We ran RPBE//r2SCAN+rVV10 on the reaction Hf* + 4 F* + 3 Hhfac(g) → HfF(hfac)3(g) + 3 HF(g) at the added Hf atom (originally bonded to 6 F) on HfF<sub>4</sub>(100) surface with one added formula unit of HfF<sub>4</sub> (surface unit cell of 1.52 nm²) (remark: r2SCAN+rVV10 missed its lab check on which materials etch) and found that its overall reaction energy, normalised to the number of atoms removed is 0.70 eV.

We ran rev-vdW-DF2//r2SCAN+rVV10 on the reaction Al* + 3 F* + Sn(acac)2(g) → Al vacancy + AlF2(acac)(g) + SnF(acac)(g) at a top Al atom (originally bonded to 3 F and 3 O) on α-Al<sub>2</sub>O<sub>3</sub>(0001) slab with a fluorinated surface holding 10.2 F per nm² (with surface reconstruction, 1.37 nm² surface cell) (remark: r2SCAN+rVV10 missed its lab check on which materials etch; the starting site has a lower form; the surface has many rebuilt forms, and lower ones may exist) and found that its overall reaction energy, normalised to the number of atoms removed is 2.73 eV.

We ran ωB97M-V//r2SCAN+rVV10 on the reaction Al* + 3 F* + SiI4(g) → Al vacancy + AlF2I(g) + SiFI3(g) at a top Al atom (originally bonded to 4 F and 2 O) on amorphous AlOF (in a rebuilt form of the surface, 1.39 nm² cell) (remark: r2SCAN+rVV10 missed its lab check on which materials etch; one site of one small amorphous model) and found that its overall reaction energy, normalised to the number of atoms removed is 5.14 eV.

We ran HSE06-D3(BJ)//r2SCAN+rVV10 on the reaction Mg* + 2 Cl* + 2 H(Me2amd)(g) → Mg vacancy + Mg(Me2amd)2(g) + 2 HCl(g) (Me2amd = N,N'-dimethylacetamidinate) at a top Mg atom (originally bonded to 5 Cl) on MgCl<sub>2</sub>(10-14) (surface unit cell of 1.56 nm²) (remark: r2SCAN+rVV10 missed its lab check on which materials etch) and found that its overall reaction energy, normalised to the number of atoms removed is 4.08 eV.